{"formula": "aluminum antimonide", "case": "substitutional Au impurity at the Al site (Au(Al))", "xc": "DD-RSH-CAM", "nearest-neighbor Au-Sb distance (charge state 0) [Å]": 2.66, "displacement of Au from the lattice site in charge state 0 [Å]": 0.13}